DFT results

Ta₂N in #162, Ti diffusion by exchange with a vacancy, on Ta's site, paired with a vacancy of Ta by optB86b-vdW on r²SCAN geometries (remark: the same calculation in r2SCAN missed its lab check) → activation energy of diffusion at a fixed vacancy concentration 3.42 eV
ZrCp(NMe2)3 adsorbed on amorphous InGaZnO4 with 6.9 OH per nm², coverage 0.86 per nm², reacted: ZrC11H24N3 (with H from the surface, on Ga and O) by ωB97M-V//r²SCAN+rVV10 (remark: not checked against measurements; one small patch, and a learned potential made the glass; the surface is metastable, as it has a lower form; other products may be lower) → reactive adsorption energy from the gas (negative if exothermic) -2.56 eV
AlN, Si_N, net spin 1 μB at charge 0 and 0 μB at charge -1 by HSE06 (remark: such values missed their lab check) → emission width at 0 K (electron capture at charge 0) 0.51 eV, emission width at 0 K (hole capture at charge -1) 0.49 eV
a 4-atom In cluster on α-cristobalite SiO2(101) with 4.9 single silanols per nm², lowest form found, unreacted with the surface by HSE06+D3(BJ)//r²SCAN+rVV10 (remark: the same calculation in r2SCAN+rVV10 missed its lab check; a larger cell may hold a lower, longer shape; the flat form isn't level) → binding energy per atom against isolated adatoms (positive if bound) 0.77 eV, binding energy per atom against free atoms (positive if bound) 1.53 eV, energy to split into adsorbed clusters of 2 and 2 atoms 1.57 eV
amorphous ZrO2, reaction Zr-O + HCl → Zr-Cl + H-O of one molecule with one Zr-O bond, at one 1.94 Å bond picked for a low transition state and for a low product, with the attacked Zr bonded to 6 O, and the leaving O to 2 Zr at an angle of 150° to the bond by r²SCAN on r²SCAN+rVV10 geometries (remark: the same calculation in r2SCAN+rVV10 missed its lab check on reaction energies; a learned potential made the glass; other bonds change too; the search is unsure in glasses with a metal; the molecule falls apart with no barrier; includes a lasting rearrangement of the glass) → reaction energy (from the free gas and the empty glass, negative if favourable) -0.30 eV
gas-phase reaction [Al(NH2)3]2 → 2 Al(NH2)3 by a collision-limit estimate on CCSD(T)//PBE0-D3(BJ) (remark: not checked against measurements; a structure keeps a stray imaginary mode) → log10 of an upper bound on the high-pressure rate constant in s⁻¹ (200 °C) -4.7, log10 of an upper bound on the high-pressure rate constant in s⁻¹ (300 °C) -0.6, log10 of an upper bound on the high-pressure rate constant in s⁻¹ (400 °C) 2.3
amorphous Si3N4 with 4.3 NH2 and 4.3 NH per nm², reaction C11H19O2* + H2 → Hthd + H* at a full inhibitor layer of 2,2,6,6-tetramethyl-3,5-heptanedione (enol) (bound by Hthd + NH2* → C11H19O2* + NH3; 1.7 per nm²), 1.16 nm² cell, gas at 10 Pa by transition-state theory on HSE06-D3(BJ)//r²SCAN+rVV10 (remark: r2SCAN+rVV10 missed its lab check on layers' densities and losses; its edge-sharing tetrahedra may be unusually reactive; one patch of a glass that a learned potential made; the slab has a lower form) → Arrhenius activation energy of desorption of the gaseous product (250 °C) 0.74 eV, log10 of the rate constant of desorption of the gaseous product in s⁻¹ (250 °C) 11.2
pristine tungsten (100) surface, one impact of a neutral 8 eV He atom, incident along the normal, on a line that passes 0.55 Å from W at the top and 1.49 Å from W 1.5 Å below the top, slab at 0 K, depths below the host's highest atom, negative above it by r²SCAN molecular dynamics (remark: one trajectory, not a mean) → kinetic energy of the slab (at 20.4 fs) 0.44 eV, kinetic energy of the slab (at 24 fs) 0.45 eV, kinetic energy of the slab (at 27.4 fs) 0.44 eV, kinetic energy of the slab (at 30.9 fs) 0.42 eV, kinetic energy of the slab (at 34.3 fs) 0.39 eV, kinetic energy of the slab (at 76.1 fs) 0.11 eV
gaseous RhH3, name: rhodium trihydride by binary-encounter-Bethe (BEB) theory on Hartree-Fock orbitals with an ωB97M-V threshold (remark: not checked against measurements; Hartree-Fock's electronic state may differ from DFT's) → total electron-impact ionization cross section at 70 eV 7.38 Å², total electron-impact ionization cross section at 100 eV 7.21 Å², total electron-impact ionization cross section at 200 eV 5.85 Å², total electron-impact ionization cross section at 500 eV 3.52 Å², total electron-impact ionization cross section at 1000 eV 2.16 Å²
reaction Hf(Cp)* + H* → Hf* + CpH* on Si-terminated HfSi(210) (axes b < c < a) by rev-vdW-DF2 (remark: this method missed its lab check; only an estimate, as no saddle converged) → activation barrier from the separately adsorbed reactants 2.84 eV
amorphous InGaZnO_x (In/Ga/Zn molar ratio 1/1/2), O atom (neighbours Ga at 1.84 Å (which has 4 O), Ga at 1.88 Å (3 O), Zn at 1.99 Å (4 O); 2.9 Å from the defect) at an O vacancy (charge +1; the missing O was bonded to 2 Ga and 1 Zn; nearest metals Ga at 1.7 Å, Ga at 2.2 Å, Ga at 3.1 Å, Zn at 3.3 Å and Zn at 3.4 Å) by r²SCAN (remark: a learned potential made the glass; this form is never the stable one in HSE06) → net s spin on the atom (in its PAW sphere) 0.011 electrons, net p spin on the atom (in its PAW sphere) 0.056 electrons
CHF3 adsorbed on amorphous Al2O3 with 7.2 OH per nm², coverage 0.90 per nm², intact by r²SCAN+rVV10 (remark: not checked against measurements; one small patch, and a learned potential made the glass; the surface is metastable, as it has a lower form) → adsorption energy (negative if bound) -0.52 eV
a-InZnO (In:Zn = 1:2), O atom (neighbours Zn at 1.92 Å (which has 5 O), In at 2.09 Å (6 O), In at 2.14 Å (5 O), Zn at 2.14 Å (5 O); 2.5 Å from the defect) at interstitial H (charge 0; as H on metal; nearest metals Zn at 1.7 Å, In at 2.2 Å, Zn at 2.3 Å, Zn at 2.7 Å and In at 3.2 Å) by HSE06 on r²SCAN geometries (remark: a learned potential made the glass; the structure isn't a minimum in HSE06; this form is never the stable one in HSE06) → net s spin on the atom (in its PAW sphere) 0.002 electrons, net p spin on the atom (in its PAW sphere) 0.076 electrons
c-BAs, Al_B, neutral by PBEsol → on-site force constant of Al (in any direction) 17.0 eV/Å²
the gas-phase reaction Sc(Me-amd)Cp2 → Sc(CH3NC(CH2)NCH3)Cp + CpH, Me-amd: N,N'-dimethylacetamidinate by transition-state theory on r²SCAN-D4//PBE0-D3(BJ) with Lindemann falloff (remark: the same calculation in ωB97M-V missed its lab check on main-group rates; the saddle lies below the separated products) → log10 of the rate constant in s⁻¹ (300 °C, in 100 Pa of N2) -8.4
TaN in #189, one Cl atom captured by the Ta monovacancy, the lowest of the inequivalent Ta sites, Cl next to 1 Ta and 6 N by r²SCAN → shortest Cl-Ta distance 2.28 Å, shortest Cl-N distance 2.42 Å, distance of Cl from the nearest ideal Ta site (a vacated one) 0.80 Å
Ti_Hf in a stack of (001)-oriented m-HfO₂ between (001)-oriented Ti₃AlC electrodes, 3.0 Å from the electrode's outer plane at interface 1, at a site bonded to 6 O, 7.5×10¹³ per cm² by PBEsol (remark: one site in one model; not checked against measurements) → formation energy at the electrode's Fermi level (against hcp Ti and hcp Hf) 1.02 eV
clean tungsten (110) versus OH-terminated amorphous SiO₂ (4.1 OH/nm²), initial uptake of methoxo(methyl)bis(methylcyclopentadienyl)hafnium after the inhibitor aniline (100 Pa; a full layer wherever it stays), precursor at 10 Pa by transition-state theory on r²SCAN+rVV10 (no better than guessing on published processes) (remark: this method missed its lab check on sticking probabilities; first steps on ideal surfaces, not a film's selectivity; one patch of a glass that a learned potential made; the reference surface relaxed to a lower form; the slab has a lower form; this approach missed its lab check on selectivity; uptake on W(110) may be too high) → log10 of the uptake rate on W(110) over that on SiO2 (150 °C) -2.2, log10 of the uptake rate on W(110) over that on SiO2 (250 °C) -2.6, log10 of the uptake rate on W(110) over that on SiO2 (350 °C) -2.3
reaction Mo(N(CH3)2)4* → Mo(N(CH3)2)3* + N(CH3)2* on Mo(110) precovered with 1.7 N(CH3)2 per nm², 1.75 nm² cell by RPBE//rev-vdW-DF2 (remark: the reactant is unbound in this method, so this means little; the top lies below the separated reactants or products) → activation barrier from the adsorbed reactant -0.01 eV
clean GaAs(001) with the c(4×4)β reconstruction, reaction HCl(g) → Cl* + H* (dissociative adsorption) at the two atoms of one dimer (bare As and bare As), the dimer is the middle one of its block, 1.28 nm² cell by transition-state theory on HSE06-D3(BJ)//r²SCAN+rVV10 (remark: r2SCAN+rVV10 missed its lab check on barriers) → log10 of the rate of crossing the barrier in s⁻¹ (from the gas at 1 Torr, per free site, 400 °C) -2.4, log10 of the rate of crossing the barrier in s⁻¹ (from the gas at 1 Torr, per free site, 550 °C) -1.4, log10 of the rate of crossing the barrier in s⁻¹ (from the gas at 1 Torr, per free site, 700 °C) -0.6, log10 of the rate constant of crossing the barrier in s⁻¹ (from the adsorbed state, 400 °C) 4.9
CH(ads) on C-precovered Rh(111) with an C areal density of 4.0 × 10^14 cm⁻², 1.01 nm² cell by optB88-vdW//rev-vdW-DF2 (remark: the same calculation in rev-vdW-DF2 missed its lab check on clean surfaces) → formation energy (against CH4(g) and H2(g)) 0.94 eV, change in adsorption energy from the clean surface (positive if weaker) 0.28 eV
an O dangling bond (backed by two Hf) with added H near the interface of amorphous HfO2 on monolayer WSe2, 1.2 Å into the amorphous HfO2 from interface 2 by HISS (remark: one site in one model; shallow levels aren't counted; a lower structure may be missing) → stable charge across the gap of monolayer WSe2 0.00 e
gaseous SnMe3(SMe)⁻, doublet, anion of: (methanethiolato)trimethyltin by ωB97X-D3(BJ) (remark: the ion is at best metastable) → Hirshfeld charge on the Sn atom 0.24 e, least positive Hirshfeld charge on one methyl ligand -0.29 e, most positive Hirshfeld charge on one methyl ligand -0.25 e, Hirshfeld charge on the methanethiolato ligand -0.46 e, Hirshfeld spin population on the Sn atom 0.48, lowest Hirshfeld spin population on one methyl ligand 0.01
wurtzite AlN with Mg on 4.17% of the cation sites and Si on 4.17% of the cation sites, stress-free, one quasi-random Al44Mg2Si2N48 cell by LDA (remark: the same calculation in r2SCAN+rVV10 missed its lab check) → optical permittivity perpendicular to c 4.46, optical permittivity along c 4.68
the gas-phase reaction Hf(CH3O)3Cp + B(OH)(OSiH3)2 → Hf(OB(OSiH3)2)(CH3O)2Cp + CH3OH, second reactant: a molecular model of boron's hydroxyl; surface modeled: silica by ωB97X-D3(BJ) → activation entropy at 298 K and 1 bar (from separated reactants, singlet path) -232.1 J/(mol K), zero-point contribution to the activation enthalpy (from separated reactants, singlet path) -2.4 kJ/mol
BaPtCd₂ in #63, r2SCAN structure, axes a < c < b by HSE06 + Boltzmann transport with a constant mean free path (remark: not checked against measurements) → transverse orbital magnetoresistance Δρ/ρ (averaged over three axes, with field times mean free path at 100 T nm) 3.1 %, transverse orbital magnetoresistance Δρ/ρ (averaged over three axes, with field times mean free path at 1000 T nm) 73 %, longitudinal orbital magnetoresistance Δρ/ρ (averaged over three axes, with field times mean free path at 100 T nm) 1.7 %, longitudinal orbital magnetoresistance Δρ/ρ (averaged over three axes, with field times mean free path at 1000 T nm) 25 %
cubic In₂O₃, Pt_In, S6-symmetric In site, charge +1, no free-carrier scattering, 1e20 defects/cm³ by PBEsol (partly with r²SCAN force constants) + T-matrix and Boltzmann transport (remark: the same calculation in r2SCAN missed its lab check on dopants that give free carriers; the defect's scattering is probably a little low) → lattice thermal conductivity at 300 K (free paths limited by boundaries to 20 nm) 3.47 W/(m K), lattice thermal conductivity at 300 K (free paths limited by boundaries to 100 nm) 5.76 W/(m K), lattice thermal conductivity at 300 K (free paths limited by boundaries to 1000 nm) 9.59 W/(m K)
the gas-phase reaction MoCl(OH)4 → Mo(OH)4 + Cl by CCSD(T)//PBE0-D3(BJ) → bond dissociation enthalpy at 298 K 315.1 kJ/mol
gas-phase reaction CuCl(NMe3) → CuCl + NMe3 by a collision-limit estimate on ωB97M-V//PBE0-D3(BJ) (remark: not checked against measurements; unsure, as CCSD(T) disagrees) → log10 of an upper bound on the high-pressure rate constant in s⁻¹ (200 °C) -1.2, log10 of an upper bound on the high-pressure rate constant in s⁻¹ (300 °C) 2.1, log10 of an upper bound on the high-pressure rate constant in s⁻¹ (400 °C) 4.4
a 5-atom Pd cluster on TiN(111), with a full layer of NH in the places of the next N, lowest flat-lying form by r²SCAN+rVV10 (remark: a lower flat form between the capping groups may have been missed; an idealized termination) → shortest Pd-Pd distance within the cluster 2.52 Å, shortest distance to a surface H atom 1.91 Å, net Bader charge on the cluster -0.49 e, net Hirshfeld spin moment on the cluster 1.6 μB, adhesion energy against the free cluster frozen in this shape (positive if bound) 2.71 eV
(0001)-oriented wurtzite Al₀.₇₅Sc₀.₂₅N between shorted (110)-oriented molybdenum electrodes, 8 cation planes thick, ordered alloy with zigzag chains of the rarer cation, bcc Mo strained to fit the film, abrupt single-domain model by PBEsol on r²SCAN+rVV10 geometries (remark: the same calculation in r2SCAN+rVV10 missed its lab check; the electrode is strained by up to 6.3%; includes any change in the interface's bonding) → change in the electron barrier on polarization switching (pointing away from the electrode minus toward it) -0.74 eV
gas-phase reaction GeMe3Et → GeHMe3 + C2H4 by transition-state theory on ωB97M-V//PBE0-D3(BJ) (remark: not checked against measurements) → log10 of the high-pressure rate constant in s⁻¹ (200 °C) -31.0, log10 of the high-pressure rate constant in s⁻¹ (300 °C) -23.3, log10 of the high-pressure rate constant in s⁻¹ (400 °C) -17.8